First-principles data

AM05 predicts that triclinic Sb$_{4}$Ta$_{2}$O$_{11}$ (#2) (+3% biaxial strain in (001), no Poisson relaxation) has a calculated lowest direct band-gap energy E$_{dir}$ of 2.695 eV.